DFT results

ordered Cd0.5Zn0.5O in P3m1, (11-20) facet, 16.8 Å film
functional: PBEsol0
calculated smallest direct gap: 2.461 eV

PbHgTe2 in R3m, sheet, 2 layers
functional: HSE06@PBE
calculated smallest direct gap: 0.946 eV

AlN
functional: r2SCAN+rVV10
calculated smallest direct gap: 4.817 eV
measured: band gap = 6.1 eV (wurtzite, 0 K)

rock-salt LiCl in Fm-3m, (001) surface, 10.3 Å film
functional: HSE06
calculated smallest direct gap: 7.098 eV
measured: bulk LiCl (rock-salt, Fm-3m): band gap = 9.5 eV (approximate)

AlB2P3 in Cmc2_1, (110) facet, 5.2 Å film
functional: PBE
calculated smallest direct gap: 1.168 eV

ordered Ge0.25Si0.75 in C2/m, (001) facet, 13.4 Å film, hydrogen-capped
functional: HSE06@PBE
calculated smallest direct gap: 1.823 eV

B2NP in R3m
functional: HSE06@PBE
calculated smallest direct gap: 2.303 eV

TiSiC2 in R3m, (11-20) facet, 4.8 Å film
functional: PBEsol
remark: doubtful: the gap is so narrow that the bands may be crossed or inverted
calculated smallest direct gap: 0.225 eV

ferroelectric TaLiO3 in R3c
functional: HSE06@PBE
calculated smallest direct gap: 5.677 eV
measured: smallest direct gap = 4.9 eV (298 K)

Ge3Sn in C2/m, (110) surface, 11.9 Å film, hydrogen-capped
functional: PBEsol
calculated smallest direct gap: 0.438 eV

LiSi2N3 in Cmc2_1, (110) facet, 9.2 Å film
functional: r2SCAN
calculated smallest direct gap: 4.378 eV

Al4P3As in Cm, (010) surface, 3.9 Å film
functional: HSE06
calculated smallest direct gap: 3.030 eV